Computed values

RuRhP (#216)
functional: HSE06 hybrid DFT
formation energy per atom: -0.72 eV/atom

SrCaMg₄In₂Sn₂ (#38)
functional: HSE06 hybrid DFT
formation energy per atom: -0.40 eV/atom

AgCu₄Sn (#216)
functional: TM
formation energy per atom: -0.03 eV/atom

Y2ZnAl6 (C2/m)
functional: DFT-LDA
formation energy per atom: -0.41 eV/atom